DFT results

1. Cu$_{5}$Pd$_{3}$Sn$_{3}$ (Cm, no. 8): PET-OMat-S (machine-learned potential) ΔH$_{f}$ -0.2 eV/atom